- NbSSe [No. 187], bismuth at the selenium position, 1 out of 8: PBE+D3(BJ) a-axis lattice constant 3.316 angstrom, c-axis lattice parameter 12.54 angstrom, average nearest-neighbor distance at the 3-coordinate dopant site 3.029 angstrom, relative change in mean atomic volume -0.019 %